formula  case  functional  remark  result
C₂H₂(a) → 2 CH(a) over the Co/Si-terminated CoSi(100) facet  -  RPBE//rev-vdW-DF2  not checked against measurements  reaction energy (each species adsorbed separately) 0.23 eV
gaseous AlMe(OH)2  name: dihydroxo(methyl)aluminium  binary-encounter-Bethe (BEB) theory on Hartree-Fock orbitals with an ωB97M-V threshold  not checked against measurements  electron-impact ionization rate coefficient (Maxwellian electrons, kT = 2 eV) 1.1e-16 m³/s; electron-impact ionization rate coefficient (Maxwellian electrons, kT = 3 eV) 1.1e-15 m³/s; electron-impact ionization rate coefficient (Maxwellian electrons, kT = 5 eV) 9e-15 m³/s; electron-impact ionization rate coefficient (Maxwellian electrons, kT = 10 eV) 5.4e-14 m³/s
clean Si(001)-(2×1) surface  reaction H2S(g) → SH* + H* (dissociative adsorption) at the two atoms of one dimer (bare Si and bare Si), slab model with a 2.36 nm² lateral cell  rev-vdW-DF2//r²SCAN+rVV10  not checked against measurements  adsorption energy before reaction (negative if bound) -0.93 eV; reaction energy (from the separated reactants to the product) -2.41 eV
gas-phase DEA channel Ge(NH₂) + e⁻ → Ge⁻ + NH₂  -  B2GP-PLYP-D3(BJ)//ωB97X-D3(BJ)  not checked against measurements  thermochemical threshold energy at 0 K 2.48 eV
bare Cu(111)  reaction [C5H3N]H* + RuO4 → [C5H3N]ORuO2(OH)* at a full inhibitor layer of pyridine (bound by pyridine → C5H4N* + ½ H2; 4.7 per nm²), 1.48 nm² cell  rev-vdW-DF2//r²SCAN+rVV10  not checked against measurements  transition-state energy (relative to the separated reactants) -0.62 eV; activation barrier (from the adsorbed state) 1.01 eV; reaction energy (from the separated reactants to the adsorbed products) -1.92 eV
gas-phase reaction Zn(NMe2)2 + H2S → Zn(NMe2)(SH) + HNMe2  -  ωB97M(2)//PBE0-D3(BJ)  not checked against measurements  reaction enthalpy at 298 K -78.8 kJ/mol
gas-phase ion-pair dissociation e⁻ + GaO₂ → GaO⁺ + O⁻ + e⁻  -  ωB97M-V//ωB97X-D3(BJ)  not checked against measurements; unsure, as CCSD(T) disagrees  thermochemical threshold energy at 0 K 11.28 eV
cyclo[CH(SiI₃)CHCHCHCH] on Ni-terminated δ-Ni₂Si(100) (axes b < a < c)  -  detailed balance with unit sticking on rev-vdW-DF2  this method missed its lab check on binding energies  log10 of the desorption rate constant in s⁻¹ (200 °C) -8.8; log10 of the desorption rate constant in s⁻¹ (300 °C) -3.8; log10 of the desorption rate constant in s⁻¹ (400 °C) -0.4